Calculated properties

Within r²SCAN, the (11-20) surface of CoPdNi (P3m1) (7.8 Å film) is found to have a D(E) averaged from about 0.2 eV below to about 0.2 eV above EF of 0.807 states/eV per atom, a spin polarization near the Fermi level of -66.93 % and a maximum local spin moment of 2.168 μB.
Within r²SCAN, the (11-20) surface of Ti2CoCuSb2 (#160) (t_film = 6.3 Å) is found to have a D(E) averaged from about 0.2 eV below to about 0.2 eV above EF of 0.693 states/eV per atom.
The (110) surface of TiNbGe4 (#22) (t_film = 4.4 Å) was studied in GGA-PBE, where its D(E) averaged from about 0.2 eV below to about 0.2 eV above EF equals 0.517 states/eV per atom.
The (100) surface of PtPdSi (#119) (t_film = 6.0 Å) was studied in vdW-DF-cx, where its D(E) averaged from about 0.2 eV below to about 0.2 eV above EF equals 0.221 states/eV per atom.
The (11-20) surface of VMoN2 (#187) (t_film = 4.2 Å) was studied in GGA-PBE, where its D(E) averaged from about 0.2 eV below to about 0.2 eV above EF equals 0.799 states/eV per atom.
The (110) surface of Ti2Ag (#139) (t_film = 4.0 Å) was studied in r²SCAN, where its D(E) averaged from about 0.2 eV below to about 0.2 eV above EF equals 1.533 states/eV per atom.
The (100) surface of Ta2AsP (Imm2) (8.4 Å film) was studied in r²SCAN, where its D(E) averaged from about 0.2 eV below to about 0.2 eV above EF equals 0.492 states/eV per atom.
The (001) surface of CoFe (#13) (t_film = 3.4 Å) was studied in r²SCAN, where its D(E) averaged from about 0.2 eV below to about 0.2 eV above EF equals 0.717 states/eV per atom, its spin polarization near the Fermi level equals -62.06 % and its maximum local spin moment equals 3.034 μB.
Within r²SCAN, orthorhombic Cu2GeSe3 (#44) is found to have a D(E) averaged from about 0.2 eV below to about 0.2 eV above EF of 0.148 states/eV per atom.
Ru3Pt (#44) was studied in r²SCAN, where its D(E) averaged from about 0.2 eV below to about 0.2 eV above EF equals 1.019 states/eV per atom and its average electron speed at the Fermi level equals 4.126 10⁵ m/s.
Within PBE+D3(BJ), a nanosheet of BVCGe (#160) (2-layer slab) is found to have a D(E) averaged from about 0.2 eV below to about 0.2 eV above EF of 0.486 states/eV per atom.
The (110) surface of TaWO4 (I41md) (9.8 Å film) was studied in GGA-PBEsol, where its D(E) averaged from about 0.2 eV below to about 0.2 eV above EF equals 0.293 states/eV per atom.
The (11-20) surface of CoCu (#187) (t_film = 7.5 Å) was studied in GGA-PBE, where its D(E) averaged from about 0.2 eV below to about 0.2 eV above EF equals 1.091 states/eV per atom, its spin polarization near the Fermi level equals -67.46 % and its maximum local spin moment equals 1.857 μB.
A sheet of HfSTe (P3m1) (1 layer) was studied in PBE+D3(BJ), where its D(E) averaged from about 0.2 eV below to about 0.2 eV above EF equals 0.225 states/eV per atom.
Zr2CN (P4/mmm) was studied in GGA-PBEsol, where its D(E) averaged from about 0.2 eV below to about 0.2 eV above EF equals 0.251 states/eV per atom and its average electron speed at the Fermi level equals 8.032 10⁵ m/s.
Within GGA-PBE, the (11-20) surface of η-Hf3N2 (R-3m) (9.7 Å film) is found to have a D(E) averaged from about 0.2 eV below to about 0.2 eV above EF of 0.501 states/eV per atom.